DFT results

1. NaTlI2 [R-3m]: r²SCAN+SOC valence spin splitting 0.00 meV, valence spin splitting coefficient α 0.00 eV Å, conduction spin splitting 0.00 meV, conduction spin splitting coefficient α 0.00 eV Å
2. TlIn₂F₇ [Cmmm]: r²SCAN+SOC valence spin splitting 0.00 meV, valence spin splitting coefficient α 0.00 eV Å, conduction spin splitting 0.00 meV, conduction spin splitting coefficient α 0.00 eV Å